Computed values

F6PbPd in R-3; AM05 (remark: doubtful: it includes the strain energy of another functional's geometry); formation energy: -1.69 eV per atom